DFT results

LiSbTe2 (space group No. 166) was studied in r2SCAN+rVV10, where its density equals 5.65 g/cm³, its energy above competing phases equals 19 meV/atom and its cohesive energy equals 2.84 eV/atom. Within r²SCAN, WZn7 (space group No. 225) is found to have a density of 9.31 g/cm³, a cohesive energy of 2.21 eV/atom and a states at Fermi level of 0.236 per eV per atom.